Calculated properties

compound & system & method & remark & binding energy offset of the ruthenium 3d5/2 photoemission peak from the substrate's own peak [eV] \\
\hline
clean RuAl(110) slab & surface Ru atom (bonded to 2 H, 6 Al and 4 Ru; 0.1 Å above the adsorbate-free surface's top heavy atom; one of 3 alike) beside reacted trisilylamine (split into H4NSi3 (on Al and Ru) and 5 × H (on Ru)), coverage 1.00 per nm² & PBEsol ΔSCF on r2SCAN+rVV10 geometries & its lab check passed, but had no case like this; other products may be lower & 0.03 \\